First-principles data

HSE06-D3(BJ)//r2SCAN+rVV10 gives a neutral N atom on Si's site in H-terminated Si(001)-(2×1) under +1.5% in-plane strain (2.44 nm² slab cell) (remark: r2SCAN+rVV10 missed its lab check) an energy of segregation from the ninth to the first atomic layer, with the H of that site evolved as ½ H₂ gas, negative when favourable of -1.33 eV.